{"formula": "single adatom of Cu on Ta(110) with one quarter of its top-layer sites taken by Ir", "xc": "r2SCAN+rVV10", "remark": "the added element's arrangement is assumed", "distance to the nearest Ta atom (at the easiest hop's saddle) [Å]": 2.48, "height above the clean surface's outermost atom (at the easiest hop's saddle) [Å]": 2.01, "Bader charge (at the easiest hop's saddle) [e]": -0.36, "magnitude of its Hirshfeld spin moment (at the easiest hop's saddle) [μB]": 0.00}